crystal; system; functional; remark; quadrupole coupling eQVzz/h of ¹⁷O [MHz]; net spin on the atom (in its Voronoi cell) [electrons]
rutile TiO₂; nearest-neighbor Mg_Ti–Hᵢ pair, charge 0, spin 1/2, about C1 symmetry, nucleus: O with 3 Ti at 1.92 to 2.01 Å, 2.69 Å from the atom with the most spin; r2SCAN on HSE06 geometries; this charge is never the stable one; 1.33; 0.032